* tetragonal AuZn<sub>4</sub>Ga [No. 123]: r²SCAN+SOC density of states within about 0.2 eV of the Fermi level 0.221 states/eV per atom
* monoclinic Pd<sub>8</sub>AgGa<sub>2</sub> [No. 12], (110) surface, 7.6-Å-thick slab: DFT (LDA) density of states within about 0.2 eV of the Fermi level 0.524 states/eV per atom
* monoclinic Ca<sub>3</sub>Pd<sub>2</sub>Sn<sub>3</sub> [No. 12]: AM05 density of states within about 0.2 eV of the Fermi level 0.427 states/eV per atom
* tetragonal TaPtZn<sub>2</sub> [No. 99], (110) surface, 8.0-Å-thick slab: r²SCAN+rVV10+SOC density of states within about 0.2 eV of the Fermi level 0.493 states/eV per atom
* rhombohedral Au<sub>5</sub>Sn [No. 155]: DFT-r2SCAN density of states within about 0.2 eV of the Fermi level 0.256 states/eV per atom
* monoclinic ZrNbNiSi<sub>2</sub> [No. 12], (001) surface, 8.2-Å-thick slab: DFT-r2SCAN density of states within about 0.2 eV of the Fermi level 0.464 states/eV per atom
* rhombohedral Mg<sub>8</sub>ScPt<sub>6</sub> [No. 148], (10-11) surface, 12.3-Å-thick slab: optB88-vdW density of states within about 0.2 eV of the Fermi level 0.403 states/eV per atom
* tetragonal ZrTi<sub>2</sub>V<sub>2</sub>N<sub>5</sub> [No. 139], (110) surface, 8.5-Å-thick slab: vdW-DF-cx density of states within about 0.2 eV of the Fermi level 0.577 states/eV per atom
* monoclinic CaNi<sub>2</sub>In<sub>2</sub> [No. 12], (110) surface, 11.1-Å-thick slab: DFT-PBEsol density of states within about 0.2 eV of the Fermi level 0.674 states/eV per atom
* monoclinic Sc<sub>3</sub>Zn<sub>7</sub>Ga<sub>2</sub> [No. 12], (100) surface, 8.5-Å-thick slab: DFT-HSE06 density of states within about 0.2 eV of the Fermi level 0.427 states/eV per atom
* ZrTi2Ni9 [R-3m], (0001) surface, 18.7 Å film: DFT-HSE06 density of states within about 0.2 eV of the Fermi level 0.130 states/eV per atom
* MnFe5Al6 [Cmmm], (010) surface, 6.1 Å film: DFT-HSE06 density of states within about 0.2 eV of the Fermi level 0.234 states/eV per atom, spin polarisation near the Fermi level 15.85 %, largest spin moment on one atom 3.661 μB
* tetragonal Nb<sub>2</sub>Co<sub>2</sub>In [No. 127], (100) surface, 14.0-Å-thick slab: r²SCAN+rVV10 density of states within about 0.2 eV of the Fermi level 0.773 states/eV per atom
* tetragonal TaNi<sub>7</sub>As<sub>2</sub> [No. 139], (100) surface, 7.3-Å-thick slab: DFT-PBEsol density of states within about 0.2 eV of the Fermi level 0.643 states/eV per atom
* Ti2TaW2Mo4 [C2/m]: r²SCAN+rVV10+SOC density of states within about 0.2 eV of the Fermi level 0.735 states/eV per atom
* tetragonal LaYAl<sub>2</sub> [No. 123], (110) surface, 20.6-Å-thick slab: vdW-DF3-opt1 density of states within about 0.2 eV of the Fermi level 0.554 states/eV per atom
* VPd11 [Cmmm], (010) surface, 17.4 Å film: r²SCAN+SOC density of states within about 0.2 eV of the Fermi level 1.173 states/eV per atom
* CsCl-type YAl, (110) surface, 7.6-Å-thick slab: vdW-DF3-opt1 density of states within about 0.2 eV of the Fermi level 1.131 states/eV per atom
* Ag3Te2 [P-421m], (101) surface, 8.3 Å film: DFT-PBEsol density of states within about 0.2 eV of the Fermi level 0.562 states/eV per atom
* tetragonal LaTiSb<sub>2</sub> [No. 129], (101) surface, 11.9-Å-thick slab: DFT-r2SCAN density of states within about 0.2 eV of the Fermi level 0.942 states/eV per atom
* Rh8Pt [I4/mmm], (100) surface, 8.1 Å film: DFT-HSE06 density of states within about 0.2 eV of the Fermi level 0.871 states/eV per atom
* hexagonal Nb<sub>2</sub>GaN [No. 194]: DFT-HSE06 density of states within about 0.2 eV of the Fermi level 0.318 states/eV per atom
* orthorhombic ordered In<sub>0.8</sub>Ga<sub>0.2</sub>Te<sub>0.8</sub>Se<sub>0.2</sub> [No. 44], (100) surface, 4.3-Å-thick slab: DFT-r2SCAN density of states within about 0.2 eV of the Fermi level 0.430 states/eV per atom
* tetragonal Ti<sub>2</sub>RhSi<sub>2</sub> [No. 127], (100) surface, 9.1-Å-thick slab: DFT-PBEsol density of states within about 0.2 eV of the Fermi level 0.596 states/eV per atom
* monoclinic Pd<sub>4</sub>Au<sub>3</sub>Sn<sub>2</sub> [No. 12], (010) surface, 6.2-Å-thick slab: r²SCAN+D3(BJ) (remark: doubtful) density of states within about 0.2 eV of the Fermi level 0.333 states/eV per atom
* rhombohedral BaRhAg<sub>2</sub>In<sub>4</sub> [No. 166], (11-20) surface, 6.9-Å-thick slab: DFT-r2SCAN density of states within about 0.2 eV of the Fermi level 0.507 states/eV per atom
* Pd2AsTe, (11-20) film, about 8 Å thick: DFT-HSE06 density of states within about 0.2 eV of the Fermi level 0.343 states/eV per atom
* orthorhombic CuBi [No. 51], 2D sheet, 2L: r²SCAN+D4+SOC (remark: doubtful) density of states within about 0.2 eV of the Fermi level 0.231 states/eV per atom
* tetragonal WFePt<sub>2</sub> [No. 123], (110) surface, 7.7-Å-thick slab: r²SCAN+rVV10 density of states within about 0.2 eV of the Fermi level 0.640 states/eV per atom, spin polarisation near the Fermi level -27.06 %, largest spin moment on one atom 3.393 μB
* cubic ZrCu<sub>2</sub>Zn [No. 225], (110) surface, 4.3-Å-thick slab: DFT-r2SCAN (remark: doubtful) density of states within about 0.2 eV of the Fermi level 0.575 states/eV per atom
* monoclinic Sr<sub>3</sub>Zn<sub>2</sub>Sn<sub>4</sub> [No. 12]: BEEF-vdW density of states within about 0.2 eV of the Fermi level 0.251 states/eV per atom
* InBiS<sub>2</sub>, (100) thin film, ~12 Å thick, indexed on the ordered crystal's axes, outermost S replaced by O: DFT-PBEsol density of states within about 0.2 eV of the Fermi level 0.162 states/eV per atom